Simulation summary

low-density a-InGaZnO4 (ρ = 5.24 g/cm³), Zn atom (bonded to 4 O; to 5 O without the defect; 2.33 Å from the defect) at an O vacancy holding one H (charge -1; as H on metal; the missing O was bonded to 2 In and 2 Zn; nearest metals Zn at 2.1 Å, In at 2.2 Å, In at 2.3 Å, Zn at 2.3 Å and Ga at 3.4 Å)
functional: HSE06 on r2SCAN geometries
remark: such values missed their lab check; a learned potential made the glass; it may ionize in a larger cell; metals trap two of the electrons, and in HSE06 such forms are almost never as stable as charge +1
QCC C_Q for Zn-67: -29.3 MHz